First-principles data

crystal, space group, case, theory, remark, result
W3Se5S, Cm, -, GFN1-xTB (tight binding), doubtful: it relaxed to a cell whose proportions differ from the given one's by over 8%, directional harmonic mean hole mass ⟨1/mh*⟩⁻¹ 0.702 m_0; G_Hill 39.67 GPa; Hill Young's modulus EH 96.22 GPa; max. Γ phonon freq. (computed cell) 387.1 cm-1; enthalpy of mixing ΔH_mix from the R3m end members WS2 and WSe2 -10.14 meV per atom; Poisson's ratio νH in the Hill approximation 0.213
CdAuKS2, P2/c, "(010) surface, 16.0 Å film", r2SCAN+rVV10, -, electron affinity (EA) 2.7 eV
Sn4GeS4Se6, Cm, -, HISS, -, conduction-band effective mass 0.40 m_0
AlIr2ZrCa, I-4m2, "(100) surface, 6.3 Å film", HSE, -, calculated band gap 0.0 eV